DFT results

Task: estimate the PBEsol ΔSCF on r2SCAN+rVV10 geometries result for a Cl atom (bonded to Al, and to Ru of the surface) of intact adsorbed AlMe2Cl on bare RuAl(110) (coverage 1.00 per nm²) (remark: its lab check passed, but had no case like this; at best metastable, as a reacted form is lower).
Answer: Cl 2p3/2 core-level binding energy relative to E$_{F}$ (calibrated against one experimental peak) 198.80 eV

Q: What does LAK + Boltzmann transport with a constant mean free path give for BaAg$_{2}$Ge$_{2}$ (I4/mmm) (r2SCAN structure) (remark: not checked against measurements)?
A: The transverse ordinary magnetoresistance Δρ/ρ$_{0}$ (three-axis mean, B × mean free path = 100 T·nm) is 0.62 %, the transverse ordinary magnetoresistance Δρ/ρ$_{0}$ (three-axis mean, B × mean free path = 1000 T·nm) is 25 %, the ordinary (orbital) longitudinal magnetoresistance averaged over three axes at a field–mean-free-path product of 100 T nm is 0.26 % and the ordinary (orbital) longitudinal magnetoresistance averaged over three axes at a field–mean-free-path product of 1000 T nm is 10 %.

Q: What does RPBE-D3//r2SCAN+rVV10 give for adsorbed BF$_{3}$ on alpha-quartz SiO$_{2}$(0001), 9.7 geminal SiOH/nm² (coverage 0.70 per nm², intact) (remark: the same calculation in r2SCAN+rVV10 missed its lab check)?
A: The E$_{slab}$+ads − E$_{slab}$ − E$_{ads}$,free is -0.24 eV.

Q: What does r2SCAN give for the Mg$_{\mathrm{B}}$ defect in zinc-blende BP?
A: The minimum Mg–P interatomic distance in charge state 0 is 2.23 Å, the off-center distance of the Mg dopant, charge state 0 is 0.05 Å, the minimum Mg–P interatomic distance in charge state -1 is 2.21 Å and the off-center distance of the Mg dopant, charge state -1 is 0.02 Å.

Task: estimate the PBEsol on rescaled r2SCAN geometries (VASP) result for Bi substituting for Si at the (0001) stacking fault, (4,1) in Zhdanov notation, in SiC (P6$_{3}$mc) (4H polytype, Zhdanov numbers counted towards the Si face, charge +1, relative to its hexagonal site in the bulk on the polar fault's lower-energy side) (remark: not checked against measurements; uncertain by about 0.005 eV from the potential step across the fault).
Answer: segregation energy in a cubic-stacked layer 0.3 Å from the fault centre towards the cation face 0.134 eV and site energy E$_{site}$ in cubic (ABC) stacking at a distance of 2.2 Å from the central plane of the fault in the anion-face direction 0.063 eV

Task: estimate the r2SCAN result for N migration by the interstitial mechanism in Ru2Al3 (I4/mmm) (at the highest saddle for diffusion within the (001) plane, N next to 3 Al and 1 Ru) (remark: rough, from a coarse k-mesh).
Answer: relaxation volume ΔV$_{rel}$ 9.6 Å3

Task: estimate the r2SCAN result for the Sn$_{\mathrm{Si}}$ defect in β-Si$_{3}$N$_{4}$ (in its lowest form at each charge) (remark: not checked against measurements).
Answer: relaxation volume in charge state 0 11.7 Å3, dE_f/dε for biaxial strain in the (001) plane, tension positive, q = 0 -275 meV/%, lowest slope of formation energy vs. tensile strain among defect orientations, uniaxial stress along [100], charge 0 -102 meV/% and strain derivative of the defect formation energy for uniaxial stress along [100] (tensile strain positive), charge state 0, maximum over defect orientations -60 meV/%

Task: estimate the LAK on r2SCAN geometries result for an In atom (bonded to 6 O at 2.11 to 2.33 Å) in amorphous In-Ga-Zn-O (In:Ga:Zn = 3:1:2) (defect-free, quenched sample 3) (remark: such values missed their lab check, which had only other elements; a learned potential made the glass).
Answer: quadrupole coupling constant C_Q of ¹¹⁵In -168 MHz

Task: estimate the HSE06 + transition-state theory with a kT/h prefactor result for a Si dangling bond (backed by three Si, a model of the Pb1 centre) near the interface of SiO$_{2}$ on (001)-oriented Si (structure model 2) (1.1 Å into the Si from interface 2, total charge -1, reaction: Si-H + H in a bond of the channel → bare Si + H2) (remark: one path at one site in one model; the bonds that change differ from those named; this method missed its lab check).
Answer: log10 of the forward rate constant (s⁻¹) from the ZPE-corrected barrier at 125 °C 5.8, log10 of the forward rate constant (s⁻¹) from the ZPE-corrected barrier at 400 °C 8.9, log10 k_−1 (k_−1 in s⁻¹, reverse step, ZPE-corrected) at 125 °C 5.3 and log10 k_−1 (k_−1 in s⁻¹, reverse step, ZPE-corrected) at 400 °C 8.6

Task: estimate the CCSD(T)//ωB97X-D3(BJ) result for the gas-phase dissociation HNEt2 → CH3CH2NHCH2 + CH3 (parent molecule: diethylamine) (remark: not checked against measurements).
Answer: BDE at 0 K 3.47 eV

Q: What does scalar-relativistic PBE0 give for a free pair of neutral silver and mercury atoms (lowest electronic state found, head-on collision, by centre-of-mass energy) (remark: not checked against measurements)?
A: The minimum interatomic separation R$_{min}$ in a collision at 1000 eV is 0.754 Å and the minimum interatomic separation R$_{min}$ in a collision at 3000 eV is 0.555 Å.

Task: estimate the HSE06-D3(BJ)//r2SCAN+rVV10 result for tetrakis(dimethylamido)hafnium adsorbed on a full inhibitor layer of (dimethylamino)trimethylsilane (bound by SiMe3(NMe2) + H* → SiC3H9* + C2H7N; 3.9 per nm²), less one molecule per cell, on amorphous Ta$_{2}$O$_{5}$ with 4.7 OH per 100 Å² of surface (1.27 nm² cell) (remark: not checked against measurements; one patch of a glass that a learned potential made; the slab has a lower form).
Answer: molecular adsorption energy (negative if bound) -0.70 eV

Q: What does PBEsol in Quantum ESPRESSO on r2SCAN+rVV10 geometries give for the 9-cation-layer rutile (P42/mnm) TiO$_{2}$(001) slab in vacuum (bare) (remark: not checked against measurements)?
A: The specific surface energy (mean of both faces) is 1.5 J/m2.

Q: What does HSE06 give for Hf on In's site next to a vacancy of Ga in InGaZnO4 (P2/m) (Ga and Zn ordered in rows, charge -1, spin 1/2, on the In site with 6 O at a mean 2.19 Å, about C1 symmetry, nucleus: Zn with 4 O at 1.95 to 2.00 Å, 1.96 Å from the atom with the most spin, the lower in isotropic coupling's size of 2 such) (remark: the isotropic part lacks core polarization)?
A: The a$_{iso}$(⁶⁷Zn) is -17.8 MHz and the ⁶⁷Zn anisotropic hyperfine constant b (A∥ = a + 2b) is -1.86 MHz.

Task: estimate the PBEsol ΔSCF on r2SCAN+rVV10 geometries result for an In atom (in Cl2In; bonded to 2 Cl, and to Co and 2 Si of the surface) of reacted InCl3 (split into Cl2In (on Co and Si) and Cl (on Co and Si)) on uncovered (111) face of CoSi$_{2}$ with a terminal silicon–cobalt–silicon trilayer (coverage 0.91 per nm²) (remark: not checked against measurements; other products may be lower).
Answer: XPS chemical shift of In 3d5/2 vs. In bonded to 3 Cl in InCl$_{3}$(g) (adsorbate-free surface work function added) -3.41 eV

Task: estimate the r2SCAN+rVV10 result for the reaction HfCp(NMe2)3 → C11H22HfN3* + H* (by C-H scission; HfCp(NMe2)3 = (cyclopentadienyl)tris(dimethylamido)hafnium) at a full inhibitor layer of butanethiol (bound by BuSH → C4H9S* + ½ H2; 5.7 per nm²) on bare Ru(0001) surface (1.57 nm² cell) (remark: not checked against measurements; a surface atom is drawn up, over an unknown barrier; from a constrained structure, not a true saddle; the inhibitors move aside, over an unknown barrier).
Answer: saddle-point energy relative to the isolated reactants 5.39 eV, E$_{a}$ from the adsorbed state 6.09 eV and change in transition-state energy on inhibition, inhibited minus uninhibited, most favourable site on each surface 8.44 eV